DFT results

[r2SCAN+U+rVV10] dichromium pentoxide (space group P-1): energy above the convex hull = 169 meV/atom, mass density = 3.34 g/cm³
[r²SCAN] Ca2Cu3O4Br2 (space group I4/mmm): energy above the convex hull = 29 meV/atom, cohesion energy = 4.35 eV/atom, mass density = 4.44 g/cm³